DFT results

* diamond cubic Si [Fd-3m], Au on Si's site next to Bi on Si's site, charge +1, spin 3/2, about C3v symmetry, nucleus: Bi with 3 Si at 2.62 Å and 1 Au at 2.75 Å, part of the defect, 2.75 Å from the atom with the most spin: PBEsol on HSE06 geometries (remark: the ground state is unsure; not a gapped ground state in this method; the isotropic part lacks core polarization) isotropic ²⁰⁹Bi hyperfine coupling a 591 MHz, axial ²⁰⁹Bi hyperfine coupling b (A∥ = a + 2b) 51.9 MHz